DFT results

[DFT-r2SCAN] Pd2In3 (P-3m1): density of electronic states g(E) within roughly 0.4 eV on either side of the Fermi level = 0.270 states/eV per atom